DFT results

formula & symmetry & case & theory & ionization energy [eV] \\
\hline
trigonal ordered Cd0.5Hg0.5Te(11-20) slab & No. 156 & 6.9 Å slab & PBE+D3 & 5.23 \\